DFT results

DFT-r2SCAN predicts that Be2AlGe2N5 [P21] has a formation energy of -0.93 eV per atom.
r2SCAN+rVV10 gives AgRu₂P₃ [#6] a formation energy of -0.48 eV per atom.
r2SCAN+rVV10 predicts that Cu₄OSe [#36] has a formation energy of -0.22 eV per atom.
r2SCAN+rVV10 gives Hf2TiN4 [Pnma] a formation energy of -1.85 eV per atom.
DFT-r2SCAN gives AuMgCuO₂ [#66] a formation energy of -1.20 eV per atom.
DFT-r2SCAN predicts that MnSi2 [Cmce] has a formation energy of -0.21 eV per atom.
DFT-r2SCAN predicts that Al₇O₂F₁₇ [#5] has a formation energy of -3.73 eV per atom.
r2SCAN+rVV10 predicts that FeNdTe₃ [#12] has a formation energy of -0.85 eV per atom.
r2SCAN+rVV10 predicts that GaHgAg₃Te₄ [#215] has a formation energy of -0.03 eV per atom.
r2SCAN+rVV10 gives BAsO3Se [C2/m] a formation energy of -1.48 eV per atom.
r2SCAN+U predicts that Cd₃CuO₄ [#51] has a formation energy of -1.17 eV per atom.
DFT-r2SCAN gives Mn3Al2Si [C2/m] (no spin) a formation energy of 0.03 eV per atom.
r2SCAN+rVV10 gives Zn3Sn3P4 [I-4m2] a formation energy of -0.16 eV per atom.
r2SCAN+rVV10 predicts that Mo₂ZrO₇ [#14] has a formation energy of -2.60 eV per atom.
DFT-r2SCAN predicts that ZnK₂Si [#63] has a formation energy of -0.10 eV per atom.
r2SCAN+rVV10 gives PtSnO4(CO2) [Pmn21] (no spin) a formation energy of -1.26 eV per atom.
r2SCAN+rVV10 predicts that MoMgF₈ [#113] has a formation energy of -3.02 eV per atom.
r2SCAN+rVV10 gives Pd₂CuRb₂S₄ [#69] a formation energy of -0.78 eV per atom.
DFT-r2SCAN predicts that Ru₂FeZrB₄ [#187] has a formation energy of -0.31 eV per atom.
DFT-r2SCAN gives CaSi₂Sb [#2] (NSP calculation) a formation energy of -0.48 eV per atom.
DFT-PBEsol gives L10 MnRh [P4/mmm] a formation energy of -0.19 eV per atom.
r2SCAN+rVV10 predicts that ZrBi₂O₅ [#14] has a formation energy of -2.25 eV per atom.
DFT-r2SCAN gives Al₅InMn₃ [#38] a formation energy of -0.20 eV per atom.
DFT-PBEsol predicts that Ni₂CuCa₃N₃ [#66] has a formation energy of -0.68 eV per atom.